| Crystal | Symmetry | Case | Method | Remark | Result |
|---|---|---|---|---|---|
| cubic PdSe2(001) slab | - | film thickness 12.5 Å | PBE | - | mean density of states in a window of roughly ±0.2 eV centred on EF 0.453 states/eV per atom |
| MgCd2Pb3O6 | Imm2 | - | rVV10 | doubtful: the cell and its end members may not have kept one structure | enthalpy of mixing ΔH_mix from the P4mm end members CdPbO2 and MgPbO2 18.37 meV atom⁻¹ |
| BaSrSbVO6 | Pm | - | HSEsol | - | magnetization M 0.08 μB per atom |
| ordered GaP0.5Sb0.5(11-20) slab | P3m1 | film thickness 4.1 Å | r2SCAN | - | EA 3.79 eV |
| rutile VO2(100) slab | P42/mnm | film thickness 11.3 Å | HSE06 | - | maximum spin magnetic moment on a single atom 1.069 μB |
| 4H-SnS2 | P63mc | chlorine replacing sulfur (Cl_S) (site 2 of 2), 1/16 substitution | LDA | doubtful: it includes the strain energy of another functional's geometry | energy of substitution -0.43 eV |
| ordered CsBr0.5Cl0.5(11-20) slab | R-3m | film thickness 10.0 Å | PBE | doubtful: it includes the strain energy of another functional's geometry | surface formation energy 0.16 J/m^2 |
| monoclinic InGaO3(100) slab | - | film thickness 19.0 Å | PBE | - | valence band maximum below the vacuum level 6.63 eV |